Computed values

Calculations on CsGeBiCl₆ (space group P312) with HISS (remark: without LO-TO splitting) yield a highest zone-center phonon of 253 cm-1.
Calculations on Rb₂InH₅ (space group P4/mmm) with LDA (remark: without LO-TO splitting) yield a highest zone-center phonon of 1366 cm-1.